Computed values

crystal; space group; case; method; remark; result
zinc-blende GaAs; F-43m; Sb on Ga's site, in its lowest form at each charge; DD-r²SCAN; -; triply degenerate eigenvalue of the elastic dipole tensor (q = +2, EF = Ev, > 0 for dilatation of the crystal) 7.6 eV
wurtzite zinc oxide; P63mc, No. 186; lithium–copper complex (LiZn–CuZn), charge 0, spin 1, about Cs symmetry, nucleus: Zn with 4 O at 1.95 to 2.04 Å, 3.23 Å from the atom with the most spin, mean of 2 alike; DD-PBE0 on HSE06 geometries; -; "CQ(⁶⁷Zn) 12.1 MHz; integrated spin magnetization in the atom's Voronoi volume 0.005 electrons"
pristine hexagonal La2O3(0001); -; reaction La* + CH3COOH(g) → La(CH3COO)* + H* (on O) at a top La atom (originally bonded to 6 O), lateral cell area of 1.20 nm²; r²SCAN+rVV10; not checked against measurements; ligand uptake energy (negative = exothermic) -1.93 eV
amorphous In-Zn oxide (In:Zn = 2:1); -; "O atom (bonded to 4 In; 3.96 Å from the defect) at interstitial H (charge -1; as H on metal; nearest metals Zn at 1.7 Å, In at 2.1 Å, In at 3.0 Å, Zn at 3.3 Å and In at 3.9 Å)"; LAK on r²SCAN geometries; "such values missed their lab check; a learned potential made the glass; usually not the lowest form at this charge"; ¹⁷O quadrupole coupling C_Q (eQV_zz/h) 2.17 MHz
amorphous oxide with a metal composition of In:Ga:Zn = 3:2:1; -; "Ga atom (bonded to 4 O; 2.37 Å from the defect) at interstitial H (charge -1; as H on metal; nearest metals In at 1.8 Å, Ga at 2.4 Å, Ga at 2.9 Å, In at 2.9 Å and Zn at 3.0 Å)"; r²SCAN; "not checked against measurements; a learned potential made the glass; usually not the lowest form at this charge; without the cell's charged background, about 0.2 eV higher per unit of positive charge; with the core hole its sign may differ"; "initial-state Ga 1s binding energy relative to the average for gallium in the defect-free film 0.28 eV; ΔEB(Ga 1s, initial state) with respect to the same site in the defect-free cell 0.02 eV"
F-terminated amorphous Al2O3 (7.2 F nm⁻²); -; "C atom (bonded to 2 F and C; C-F 1.30 Å, C-C 1.33 Å) of intact adsorbed hexafluorobutadiene, adsorbed at an areal density of 0.90/nm²"; HSE06 ΔSCF on r²SCAN+rVV10 geometries; "not checked against measurements; one small patch, and a learned potential made the glass; the surface is metastable, as it has a lower form"; C 1s core-level shift (CLS) from the line of C with bonds to 2 F and to C in gas-phase C4F6 0.80 eV
amorphous oxide with a metal composition of In:Ga:Zn = 1:4:1; -; "Ga atom (bonded to 5 O; 2.45 Å from the defect) at an O vacancy holding two H (charge +2; as one H on metal and a hydroxyl; the missing O was bonded to 1 In, 1 Ga and 2 Zn; nearest metals Zn at 1.9 Å, Zn at 2.0 Å, Ga at 2.2 Å, In at 2.4 Å and Ga at 3.5 Å)"; r²SCAN; "such values missed their lab check; a learned potential made the glass; the structure isn't a minimum in HSE06"; "⁷¹Ga quadrupolar coupling constant C_Q 19.7 MHz; EFG asymmetry parameter η 0.50"
CaNiIn4; Cmcm, No. 63; orientation-averaged, single crystal, diffuse surface scattering (p = 0); r²SCAN+SOC + a Boltzmann size-effect model; "not checked against measurements; its bulk resistivity comes from a calculation that missed its lab check"; "ρ_film (5 nm, 295 K) 32.9 μΩ·cm; ρ_film (10 nm, 295 K) 24.6 μΩ·cm; ρ_film (20 nm, 295 K) 20.1 μΩ·cm; ρ_film (50 nm, 295 K) 17.4 μΩ·cm"
amorphous Ga-Sn-Zn oxide (Ga:Sn:Zn = 1:2:4); -; -; HSE; "a learned potential made the glass; this method's gaps are too narrow, to judge by measurements; larger cells give narrower gaps"; calculated Eg (incl. band tails) 2.44 eV
clean (110) surface of tantalum; -; "surface Ta atom (bonded to 10 Ta, and to Si of the adsorbate; level with the adsorbate-free surface's top heavy atom) beside reacted SiHMe3 (split into C3H9Si (on Ta) and H (on Ta)), adsorbed at an areal density of 0.81/nm²"; r²SCAN on r²SCAN+rVV10 geometries; other products may be lower; "ground-state partial charge on Ta from Bader analysis 0.09 e; Bader charge of Ta with the core hole (hole charge included) -0.67 e"
AlI3(ads) on (Al,Co)-terminated CoAl(110) with Cl preadsorbed at 6.6 nm⁻²; -; simulation cell of 0.91 nm² in the surface plane; rev-vdW-DF2; the layer rearranges into a higher form than its reference, and a lower one may exist; "total net Bader charge summed over the adsorbate atoms 0.63 e; adsorption-induced work function change 0.32 eV; highest adsorbate normal-mode frequency (harmonic approximation) 346 1/cm"
amorphous oxide with a metal composition of In:Ga:Zn = 4:1:1; -; "O atom (bonded to 2 In and 1 Ga; 3.18 Å from the defect) at interstitial H (charge -1; as H on metal; nearest metals In at 1.8 Å, In at 3.1 Å, In at 3.4 Å, In at 3.5 Å and In at 3.5 Å)"; HSE06 on r²SCAN geometries; "such values missed their lab check; a learned potential made the glass; usually not the lowest form at this charge; the sign means little, as η is near 1"; ¹⁷O quadrupole coupling C_Q (eQV_zz/h) 2.41 MHz